First-principles data

## Sr2Pt4Ga3Sb (strontium platinum gallium antimonide) (#115)
r2SCAN meta-GGA results
Fermi-level DOS including spin-orbit effects: 0.37 per eV per atom

## Hf6FeGe2 (hafnium iron germanide) (#189)
r2SCAN meta-GGA results
Fermi-level DOS including spin-orbit effects: 0.77 per eV per atom